Computed values

We ran PBE on K8Sb5P (Cm) and found that its average nearest-neighbor distance for antimony atoms is 2.767 Å and its average nearest-neighbor distance for phosphorus atoms is 2.498 Å.